DFT results

Cu2InGaTe4 (I-4) by HSE06 with spin-orbit coupling, on the junction's k-mesh → calculated band gap of the junction's crystal, with spin-orbit coupling 0.90 eV